1. ZrRuCoAl (space group F-43m, No. 216): DFT (PBEsol) formation energy per atom -0.62 eV/atom
2. SnHf3O8 (space group Immm, No. 71): revTPSS (remark: doubtful: it includes the strain energy of another functional's geometry) formation energy per atom -3.04 eV/atom
3. InS (space group Pnnm, No. 58), ε_biax = +1% in the (001) plane, all other strains zero: r2SCAN meta-GGA mean nearest-neighbour (NN) spacing 2.537 angstrom, shortest S nearest-neighbour distance 2.537 angstrom, d_max from S to its first coordination shell 2.559 angstrom
4. ordered Ge0.75Si0.25O2 (space group C2/m, No. 12): DFT (PBEsol) volume 9.0 Å³/atom